Calculated properties

| Compound | Space group | System | Functional | Remark | Result |
|---|---|---|---|---|---|
| gaseous Te(NMe2) | - | name: (dimethylamido)tellurium | ωB97M-V//ωB97X-D3(BJ) | not checked against measurements; spin-contaminated | vertical ionization energy 7.53 eV; adiabatic ionization energy 7.52 eV |
| splitting of TaO(OH)2-OTaO(OH)2 (Ta2O5 model cluster) at the Ta–O bond by H2O2 (its O–O bond remaining unbroken) under aqueous conditions | - | 3 additional explicit water molecules, 1 M etchant, pathway in which the metal first binds the incoming group | PBE0-D3(BJ)/SMD//B3LYP-D4 | this method missed its lab check; the change with temperature is unreliable; the metal has fewer neighbors than in many solids, so may react far more easily than its film; the metal may hold too few waters; ωB97M-V's barriers on metals are below measured ones; forms with a further bridge, which can be much lower, were left out | log10 of the Eyring rate per bond in s⁻¹ (80 °C, 1 mol/L of etchant) 4.1 |
| cerium-doped HfO2 in the polar Pca2_1 phase, Ce on 6.25% of cation sites | - | (111) film, -3% epitaxial strain, one Hf30Ce2O64 SQS supercell | PBEsol | not checked against measurements | mean static permittivity (at fixed strain) 22.6; static permittivity normal to the film (at fixed strain) 24.7; mean optical permittivity 5.34; static permittivity along the long axis a (at fixed strain) 19.8; static permittivity along b (at fixed strain) 24.0; static permittivity along the polar axis c (at fixed strain) 24.0 |
| the aqueous cleavage of the In-O bond of In(OH)2(H2O)-OSn(OH)3 (a cluster model of an oxide of In, Ga, Zn or Sn, such as IGZO or ITO) by HF2⁻ | - | 3 further explicit waters, etchant at 1 mol/L, a path on which the metal first binds the new group | LC-ωPBE-D3(BJ)/SMD//B3LYP-D4 | this method missed its lab check; includes the metal's uptake of water; the metal may hold too few waters; forms with a further bridge, which can be much lower, were left out | Gibbs energy of the reactant complex relative to the separated reactants (25 °C) -59.7 kJ/mol; Gibbs energy of the first transition state relative to the separated reactants (In-F forms, 25 °C) -38.5 kJ/mol; Gibbs energy of the first intermediate relative to the separated reactants (with the bond whole and a new group other than water on the metal, 25 °C) -97.3 kJ/mol; Gibbs energy of the second transition state relative to the separated reactants (In-F forms, 25 °C) -65.4 kJ/mol; Gibbs energy of the second intermediate relative to the separated reactants (with the bond whole and a new group other than water on the metal, 25 °C) -97.1 kJ/mol; Gibbs energy of the product complex relative to the separated reactants (25 °C) -70.1 kJ/mol |
| α-Al2O3(0001), hydroxylated, 15.3 bridging OH groups/nm² | - | reaction O-H* + ZrCp(NMe2)3 → O-Zr(C5H5)(NMe2)2* + HNMe2 (first ligand exchange), lateral cell area of 1.37 nm² | HSE06-D3(BJ)//r2SCAN+rVV10 | r2SCAN+rVV10 missed its lab check on barriers | activation barrier (from the adsorbed state) 1.20 eV; transition-state energy (relative to the separated reactants) 0.04 eV; reverse barrier (from the adsorbed products) 0.41 eV |
| previously bare (111) facet of bixbyite-phase In2O3 on which O atoms at an areal density of 1.7 nm⁻² have each been replaced with 2 Br | - | A = 1.78 nm² per surface cell | r2SCAN+rVV10 | from a provisional projection | mean Br-In ICOHP (added Br bonded to 2 In) -2.91 eV; mean Br-In bond order ICOBI (added Br bonded to 2 In) 0.43 |
| gaseous [AlF3]2 | - | name: aluminium trifluoride dimer | ωB97M-V//ωB97X-D3(BJ) | unsure, as CCSD(T) disagrees | vertical ionization energy 14.90 eV; adiabatic ionization energy 13.57 eV |
| gas-phase ion-pair formation e⁻ + ZnMe(SiCl3) → Zn(SiCl3)⁺ + CH3⁻ + e⁻ | - | - | B2GP-PLYP-D3(BJ)//ωB97X-D3(BJ) | not checked against measurements | thermochemical threshold energy at 0 K 10.23 eV |
| the gas-phase ion-pair formation e⁻ + Si(NMe2)(OMe) → Si(NMe2)⁺ + OCH3⁻ + e⁻ | - | - | PBE0-D3(BJ)//ωB97X-D3(BJ) | not checked against measurements | thermochemical threshold energy at 0 K 9.48 eV |
| in-layer C interstitial defect in free-standing ML 2H-MoTe2 | - | - | HSE06 | not checked against measurements | binding energy of the free neutral atom to the sheet (positive if bound) 4.92 eV |
| Ti-substituted ZrO2 with the tetragonal P42/nmc structure and an Ti cation fraction of 12.5% | - | coherent with the (001) plane of the polar phase at -2% biaxial strain, in its own most stable orientation, one SQS supercell (Zr28Ti4O64) | r2SCAN+rVV10 | not checked against measurements | mean optical permittivity 5.26 |
| bare Cu(111) slab | - | H2 adsorbed on a full inhibitor layer of butylphosphonic acid (bound by BuPO3H2 → PC4H10O3* + ½ H2; 5.4 per nm²), slab cell with a surface area of 1.48 nm² | r2SCAN+rVV10 | this method missed its lab check on layers' densities and losses; includes a rearrangement of the surface | molecular adsorption energy (negative if bound) -0.02 eV |
| SiOCH model surface of methylated a-SiO2 (2.8 Si-CH3/nm², 1.4 OH/nm²) | - | reaction O-H* + HfCp2Me2 → O-Hf(C5H5)2Me* + CH4 (HfCp2Me2 = bis(cyclopentadienyl)dimethylhafnium), slab cell with a surface area of 1.45 nm² | r2SCAN+rVV10 | this method missed its lab check on barriers; one patch of a glass that a learned potential made; the slab may have a lower form | activation barrier (from the adsorbed state) 0.41 eV; transition-state energy (relative to the separated reactants) -0.34 eV |
| amorphous ternary oxide containing indium and zinc in a mole ratio of 1 to 3 | - | Zn atom (bonded to 4 O; 2.30 Å from the defect) at an O vacancy (charge 0; the missing O was bonded to 1 In and 3 Zn; nearest metals In at 1.7 Å, Zn at 1.8 Å, Zn at 1.9 Å, Zn at 2.3 Å and Zn at 3.4 Å) | LAK on r2SCAN geometries | such values missed their lab check; a learned potential made the glass | quadrupole coupling C_Q of ⁶⁷Zn 26.3 MHz |
| SiH3OH adsorbed on the W (110) facet | - | - | rev-vdW-DF2 | some starts fell apart, so it may be short-lived | zero-point energy change on adsorption -0.03 eV; net Bader charge on the adsorbate -0.66 e; work function change on adsorption (one adsorbate per 1.14 nm²) -0.27 eV; highest harmonic wavenumber of the adsorbate 3721 cm-1 |
| GaInZnO4 | R3m | point defect Mn_i | r2SCAN | - | Bader charge of the Mn atom (defect charge +2) 1.41 e |